Simulation summary

At the rev-vdW-DF2 level, the reaction Ir(cyclo[C(CHCH3)CHCHCHCH])* → Ir* + cyclo[C(CHCH3)CHCHCHCH]* on Ir(111) precovered with 5.8 O per nm² (cell cross-section 1.03 nm^2) (remark: this method missed its lab check on clean surfaces' barriers; the path may rise further; only an estimate, as no saddle converged) shows an activation barrier from the adsorbed reactant of 1.62 eV and a reverse activation barrier from the separately adsorbed products of 1.94 eV.

According to LAK on r²SCAN geometries, an O atom (neighbours Zn at 1.87 Å (which has 3 O), Zn at 1.98 Å (4 O), Zn at 2.08 Å (4 O), In at 2.20 Å (3 O); 2.55 Å from the defect) at an O vacancy (charge 0; the missing O was bonded to 3 In and 1 Zn; nearest metals In at 1.5 Å, In at 2.0 Å, Zn at 2.8 Å, In at 2.8 Å and In at 3.3 Å) in a-InGaZnO4 at a low density of 5.24 g/cm³ (remark: such values missed their lab check; a learned potential made the glass) has a quadrupole coupling C_Q of ¹⁷O of -2.13 MHz and a field-gradient asymmetry η of 0.78.

At the HISS level, oxygen vacancy in amorphous In–Ga–O (In:Ga = 3:1) (180-atom cell, configuration 2) (remark: a learned potential made the glass; not checked against measurements; the highest saddle's energy is only estimated) shows a long-range migration barrier from the deepest site (charge +2) of 2.08 eV.

At the r²SCAN on r²SCAN+rVV10 geometries level, a surface Ge atom (bonded to H and 2 Ge, and to Sn of the adsorbate; 0.1 Å above the adsorbate-free surface's top heavy atom) beside reacted Sn(NMe2)4 (split into C6H18N3Sn (on Ge) and C2H6N (on Si)) on Si0.5Ge0.5(100)-(2×1), with one H on each dimer atom (coverage 0.82 per nm²) (remark: one random arrangement of the alloy; other products may be lower) shows a Bader charge of Ge (ground state) of 0.17 e and a Bader charge of Ge (with the core hole, counting its charge) of -0.06 e.

According to PBEsol (partly with r²SCAN force constants) + T-matrix, O incorporated on the C sublattice (O_C) in 4H-SiC [P63mc, no. 186] (4H, C(h) site, q = +1, S = 1/2) (remark: not checked against measurements; the defect's scattering is probably a little low; a weak resonance can come from the cell's size; leaves out scattering by the defect's spin or reorientation; from a small supercell, whose images affect the defect strongly) has a resonant phonon-scattering frequency of 5.2 THz.

At the DFT-PBEsol level, polar orthorhombic (Pca21) ZrO2 with Ca on 3.12% of the cation sites and compensating vacancies on 1.56% of the O sites (Zr31CaO63 SQS (one configuration), (001) film, in-plane strain -3% biaxial, single domain, long axis labelled 1, polarization axis labelled 3 with its sense taken from the fluorite parent) (remark: not checked against measurements; functionals disagree widely) shows a piezoelectric constant e33 of -0.43 C/m².

According to CCSD(T)//PBE0-D3(BJ), the gas-phase reaction P(SiMe3)3 → P(SiMe3)2 + SiMe3 has a bond dissociation enthalpy at 298 K of 332.3 kJ/mol.

At the r²SCAN+rVV10//rev-vdW-DF2 level, HCO* → CH* + O* on the Si-terminated (10-11) surface of hexagonal MoSi2 (remark: the same calculation in rev-vdW-DF2 missed its lab check) shows an activation barrier from the adsorbed reactant of 0.44 eV.

At the PBE0-D3(BJ) level, gaseous CrO2(OEt)2 shows a dipole moment of 3.63 D, a HOMO energy of -8.47 eV, a calculated HOMO-LUMO gap of 5.32 eV, a zero-point energy of 391.0 kJ/mol, a standard entropy at 298 K of 438 J/(mol K) and a harmonic wavenumber of the strongest infrared band of 1126 cm-1.

According to transition-state theory on rev-vdW-DF2//r²SCAN+rVV10, HfCl4 adsorbed on a full inhibitor layer of 1,2,4-triazole (bound by triazole → C2H3N3*; 3.8 per nm²) on bare Ru(0001) slab (1.57 nm² supercell, gas pressure 10 Pa) (remark: not checked against measurements; with estimated vibrations) has a log10 of the equilibrium fractional coverage by the intact molecule, ignoring reactions (250 °C) of 0.0.

At the LAK on r²SCAN geometries level, an O atom (bonded to 1 Ga and 3 Zn; 3.97 Å from the defect) at an O vacancy (charge +2; the missing O was bonded to 4 Zn; nearest metals Zn at 2.2 Å, Zn at 2.6 Å, Zn at 3.0 Å, Ga at 3.1 Å and Zn at 3.2 Å) in amorphous Ga-Zn mixed oxide with a molar Ga-to-Zn ratio of 1:2 (remark: such values missed their lab check; a learned potential made the glass) shows a quadrupole coupling C_Q of ¹⁷O of -1.94 MHz.

According to HSE06 on r²SCAN geometries, a Zn atom (with a share of the trapped electrons; neighbours O at 1.85, 1.89 and 2.04 Å; nearest metal Zn at 2.61 Å; 1.92 Å from the defect) at an O vacancy (charge 0; the missing O was bonded to 1 In and 3 Zn; nearest metals Zn at 1.7 Å, In at 1.9 Å, Zn at 1.9 Å, Zn at 2.2 Å and Zn at 3.0 Å) in amorphous In-Zn mixed oxide with a molar In-to-Zn ratio of 1:3 (remark: such values missed their lab check; a learned potential made the glass; it may ionize in a larger cell; the sign means little, as η is near 1) has a quadrupole coupling C_Q of ⁶⁷Zn of -40.0 MHz and a field-gradient asymmetry η of 0.94.

At the LAK on r²SCAN geometries level, an O atom (neighbours Zn at 1.98 Å (which has 5 O), In at 2.06 Å (5 O), In at 2.18 Å (5 O); 3.78 Å from the defect) at an O vacancy holding one H (charge -1; as H on metal; the missing O was bonded to 3 In; nearest metals In at 1.5 Å, In at 2.2 Å, Ga at 2.5 Å, In at 2.7 Å and In at 3.5 Å) in amorphous In-Ga-Zn-O (In:Ga:Zn = 3:1:2) (remark: such values missed their lab check; a learned potential made the glass; it may ionize in a larger cell; metals trap two of the electrons, and in HSE06 such forms are almost never as stable as charge +1; includes a lasting rearrangement of the glass) shows a quadrupole coupling C_Q of ¹⁷O of 4.92 MHz and a field-gradient asymmetry η of 0.49.

At the r²SCAN ΔSCF on r²SCAN+rVV10 geometries level, an N atom (in C6H18HfN3; bonded to 2 C and Hf; one of 2 alike) of the adsorbed product of the step N-H* + Hf(NMe2)4 → N-Hf(NMe2)3* + HNMe2 on aminated monoclinic HfO2(001), with 3.8 bridging NH2 and 3.8 bridging OH per nm² (coverage 0.95 per nm²) (remark: its lab check passed, but had no case like this; the surface is metastable, as it has a lower form; the product may have lower forms) shows a core-level N 1s binding energy (from the vacuum level of the adsorbate-free surface, calibrated to one measured line) of 401.83 eV.

According to DFT-HSE06, Ge incorporated on the Zr sublattice (Ge_Zr) in HfZrO4 (hafnium zirconium oxide) [P-1, no. 2] (atomically ordered alloy) (remark: the carriers may be the host's own; a charge may not be stable; the host's gap may be too narrow) has a transition level above valence band (+2/0) of 0.94 eV and a transition level below conduction band (+2/0) of 4.51 eV.

At the DFT-PBEsol level, beryllium- and fluorine-doped TiO2 anatase (1 Be in place of titanium and 2 F in place of oxygen in 8 formula units) (most stable of the configurations tested, unstressed P1 structure, axes as in ideal anatase with a ≤ b, single-domain constant-strain values at 0 K) (remark: the same calculation in r2SCAN+rVV10 missed its lab check; the cell is polar, so this may be a frozen ferroelectric's response) shows a lowest principal static permittivity of 22.7, a middle principal static permittivity of 40.7 and a highest principal static permittivity of 54.7.

At the DFT-PBEsol level, Sr3Ti2O7 (Ruddlesden-Popper) ((001) film at +2% biaxial strain, space group Cmc21, the ideal Ruddlesden-Popper cell's axes a ≤ b, single domain at 0 K and fixed strain) (remark: the same calculation in r2SCAN+rVV10 missed its lab check; functionals give different space groups; the cell is polar, so this may be a frozen ferroelectric's response) shows a permittivity between fields of ±1 MV/cm (normal to the film) of 24.3, a polarization induced by 1 MV/cm (normal to the film) of 2.07 μC/cm² and an energy density stored at 1 MV/cm (normal to the film) of 1.03 J/cm³.

At the HSE06 on r²SCAN geometries level, an O atom (bonded to 1 In and 3 Zn; 3.62 Å from the defect) at interstitial H (charge +1; as a hydroxyl; nearest metals Zn at 2.5 Å, Zn at 2.5 Å, Zn at 2.6 Å, Zn at 2.7 Å and Zn at 2.8 Å) in amorphous In-Zn mixed oxide with a molar In-to-Zn ratio of 1:5 (remark: such values missed their lab check; a learned potential made the glass; includes a lasting rearrangement of the glass) shows a quadrupole coupling C_Q of ¹⁷O of -1.63 MHz.

According to r²SCAN+rVV10//rev-vdW-DF2, CH3N(CH2)CH3* -> CH3N(CH)CH3* + H* on δ-Ni2Si(100) with Ni termination, in the b < a < c setting (remark: the same calculation in rev-vdW-DF2 missed its lab check) has an activation barrier from the adsorbed reactant of 0.80 eV.

According to HSE06 ΔSCF on r²SCAN+rVV10 geometries, a Cl atom (bonded to Zr of the surface; accepting an H bond from O) of reacted SiHCl3 (split into Cl2HSi (on O and Zr) and Cl (on Zr)) on hydroxylated (-111) face of monoclinic-phase ZrO2 bearing 4.5 bridging OH groups per square nanometer (adsorbed at an areal density of 0.75/nm²) (remark: its lab check passed, but had no case like this; other products may be lower) has a core-level Cl 2p3/2 binding energy (from the vacuum level of the adsorbate-free surface, calibrated to one measured line) of 203.10 eV.

At the LC-ωPBE-D3(BJ)/SMD//B3LYP-D4 level, the reaction of HCl with Hf(OH)2F–OHf(OH)3 (model compound for HfO2) that cleaves the Hf–O linkage in aqueous solution (3 additional explicit water molecules, 1 M preassociated etchant, incoming ligand binds to the metal first) (remark: this method missed its lab check; the change with temperature is unreliable; the metal has fewer neighbors than in many solids, so may react far more easily than its film; the metal may hold too few waters; ωB97M-V's barriers on metals are below measured ones; forms with a further bridge, which can be much lower, were left out) shows a log10 of the Eyring rate per bond in s⁻¹ (80 °C, 1 mol/L of preassociated etchant) of 4.5.

According to DFT-HSE06, a vacancy of N in Si2N2O [Cmc21] (charge -2, spin 1/2, about C1 symmetry, nucleus: Si with 1 O at 1.72 Å, 2 N at 1.88 to 1.98 Å and 2 Si at 2.36 to 2.37 Å, with the most spin) has a net spin on the atom (in its Voronoi cell) of 0.278 electrons, a net s spin on the atom (in its PAW sphere) of 0.046 electrons, a net p spin on the atom (in its PAW sphere) of 0.054 electrons and a net d spin on the atom (in its PAW sphere) of 0.018 electrons.

According to r²SCAN+rVV10, a slab of hexagonal wurtzite GaN(0001) in contact on both sides with the Ti-terminated surface of short-circuited TiB2(0001) electrodes (tFE = 8 cation layers, TiB2 (AlB2 type) strained to match the FE, single domain, abrupt metal/FE interfaces) (remark: not checked against measurements) has a mean out-of-plane polar cation-anion offset in the bulk of 0.64 Å.

At the harmonic transition-state theory on rev-vdW-DF2 level, the elementary step Nb(CH3)2* + * → Nb(CH2)(CH3)* + H* on NbSi2(10-12) with Si termination (remark: this method missed its lab check on barriers; a bond is so stretched that an adsorbate may be little more than its pieces) shows a log10 of the forward rate constant in s⁻¹ (200 °C) of 5.2, a log10 of the forward rate constant in s⁻¹ (300 °C) of 6.5 and a log10 of the forward rate constant in s⁻¹ (400 °C) of 7.5.

At the rev-vdW-DF2 level, the N2O adsorption complex on clean Cu(111) (coverage 1.14 per nm², reacted: split into N2 (on Cu) and O (on Cu), 1 N-O bond opened) (remark: the same calculation in r2SCAN+rVV10 missed its lab check; other products may be lower) shows a reactive adsorption energy from the gas (negative if exothermic) of -2.16 eV.

According to scalar-relativistic CCSD(T), a free pair of neutral argon and gold atoms (b = 0 trajectory on the lowest electronic state found, as a function of relative translational energy) (remark: not checked against measurements) has a distance of closest approach (at 1000 eV) of 0.620 Å.

At the B2GP-PLYP-D3(BJ)//ωB97X-D3(BJ) level, the gas-phase dissociative electron attachment e⁻ + SnCl2(OtBu) → SnCl2 + OtBu⁻ (remark: not checked against measurements) shows a thermochemical threshold energy at 0 K of -0.37 eV.

At the CCSD(T)//ωB97X-D3(BJ) level, the gas-phase dissociative ionization e⁻ + AlMe(vinyl) → AlMe⁺ + C2H3 + 2 e⁻ (remark: not checked against measurements) shows a thermochemical threshold energy at 0 K of 10.05 eV.

At the DFT-r2SCAN level, the P-4m2 phase of Si3Ge with boron substituted for 2.08% of its germanium atoms (2.5×10²⁰ dopants per cm³) (periodically doped ordered alloy, neutral impurities, r2SCAN cell parameters from before doping, excluding SOC) (remark: not checked against measurements) shows a shift of the valence band edge on doping (aligned at the host's cores) of 0.025 eV, a spectral weight kept by the valence band edge of 99 %, a share of the valence band edge on B of 0.8 %, a shift of the conduction band edge on doping (aligned at the host's cores) of 0.025 eV, a spectral weight kept by the conduction band edge of 99 % and a share of the conduction band edge on B of 0.2 %.

At the r²SCAN ΔSCF level, an O atom (neighbours Zn at 1.85 Å (which has 3 O), Zn at 1.97 Å (5 O), In at 2.08 Å (4 O); 2.81 Å from the defect) at an O vacancy holding one H (charge +1; as H on metal; the missing O was bonded to 1 In, 1 Ga and 2 Zn; nearest metals Ga at 1.9 Å, Zn at 2.0 Å, Zn at 2.4 Å, In at 2.8 Å and Zn at 3.6 Å) in amorphous In-Ga-Zn-O (In:Ga:Zn = 1:3:6) (remark: not checked against measurements; a learned potential made the glass; without the cell's charged background, about 0.2 eV higher per unit of positive charge) shows a core-level O 1s binding-energy shift (relative to its element's mean in the defect-free film) of -0.41 eV.

At the r²SCAN-D4//ωB97X-D3(BJ) level, Cl atom loss from gaseous AlOCl to form AlO (remark: not checked against measurements) shows a bond dissociation energy at 0 K of 4.33 eV.

At the r²SCAN+rVV10 level, Mo(C6H6)2 adsorbed on a full inhibitor layer of aniline (bound by aniline + OH* → C6H6N* + H2O; 4.5 per nm²), less one molecule per cell, on a-Al2O3 (7.2 OH/nm²) (simulation cell cross-section 1.11 nm²) (remark: not checked against measurements; a structure isn't fully relaxed; one patch of a glass that a learned potential made; the slab has a lower form) shows a molecular adsorption energy (negative if bound) of -0.68 eV.